Simulation summary

When the Zr-Ir-Au compound Zr6IrAu in #139 is calculated with r2SCAN, the formation energy is -0.39 eV/atom. When HfPt6Zn5 in Cmmm is calculated with r2SCAN, the formation energy is -0.74 eV/atom. When SnGe2Te4 in #12 is calculated with r2SCAN+rVV10, the formation energy is -0.07 eV/atom. We ran r2SCAN on the La-Ni-Ga compound La3Ni3Ga in #63 and found that its formation energy is -0.40 eV/atom. When the Mg-Au compound MgAu7 in #225 is calculated with r2SCAN, the formation energy is -0.18 eV/atom. We ran r2SCAN on the La-Mg-Ag compound La2MgAg2 in #127 and found that its formation energy is -0.26 eV/atom. When K3GeTe3 in #15 is calculated with r2SCAN+rVV10, the formation energy is -0.95 eV/atom. We ran r2SCAN+rVV10 on the rubidium actinium zinc telluride RbAcZnTe3 in #11 and found that its formation energy is -1.29 eV/atom. When C12H14Cl2N2OS in #2 is calculated with r2SCAN+rVV10, the formation energy is -0.17 eV/atom. When the Mg-Au-Sn compound MgAu8Sn2 in #71 is calculated with r2SCAN, the formation energy is -0.16 eV/atom. When the barium lutetium molybdenum oxide Ba3Lu2MoO9 in #164 is calculated with r2SCAN, the formation energy is -3.21 eV/atom. When the neodymium copper oxide Nd2Cu2O5 in #55 is calculated with r2SCAN, the formation energy is -2.34 eV/atom. When the potassium dysprosium neptunium selenide K2Dy2NpSe6 in #12 is calculated with r2SCAN+rVV10, the formation energy is -1.92 eV/atom. We ran r2SCAN+rVV10 on the tin bismuth arsenide SnBiAs2 in #160 and found that its formation energy is 0.05 eV/atom. When the yttrium scandium telluride YScTe2 in #164 is calculated with r2SCAN+rVV10, the formation energy is -1.46 eV/atom. We ran r2SCAN+U+rVV10 on CrBrCl2 in #12 and found that its formation energy is -1.28 eV/atom. We ran r2SCAN on the Er-Tl compound ErTl in #221 and found that its formation energy is -0.41 eV/atom. When the palladium gold antimonide PdAuSb in #107 is calculated with r2SCAN, the formation energy is -0.15 eV/atom. When Ca4Sb2Te in I-42d is calculated with r2SCAN+rVV10, the formation energy is -1.44 eV/atom. We ran r2SCAN on EuGe2-type CaSi2 in #164 and found that its formation energy is -0.41 eV/atom. In experiments on CaSi2 (R-3m), the formation enthalpy is -151.04 kJ/mol. We ran r2SCAN on the Ta-Ni-Pt compound TaNi2Pt5 in #55 and found that its formation energy is -0.40 eV/atom. We ran r2SCAN on ZrPdCuGa in F-43m and found that its formation energy is -0.55 eV/atom. When C7H9CuNO7P2 in #2 is calculated with r2SCAN+rVV10, the formation energy is -0.75 eV/atom. When Ra3Bi2FeO9 in P-3m1 is calculated with r2SCAN+U, the formation energy is -2.06 eV/atom.